Formula, System, Functional, Minimum Al–O_carboxyl bond distance [Å], Longest Al–O coordination bond length to a carboxyl donor atom [Å], Shortest Al–OH2 bond length [Å], Longest Al–O(H2O) bond [Å]
aqueous species Al(C2HO4)(H2O)4²⁺, "octahedral, singlet, ligand bound by 2 carboxyl O, protonated at carboxyl O; ligand, in any protonation state: oxalate", B3LYP-D4/C-PCM with no outer waters, 1.869, 1.968, 1.890, 1.912